{"compound": "Zr₂Ti₂C₃", "space_group": "C2/m, #12", "method": "PBEsol", "Debye temperature from elastic constants [K]": 689.6}
{"compound": "ScHfCu", "space_group": "I4mm, #107", "method": "PBEsol", "Debye temperature from elastic constants [K]": 279.7}